1. Cd3 Cl4 F2 (space group I4/mmm, No. 139): DFT (PBEsol) electron band mass 0.33 m₀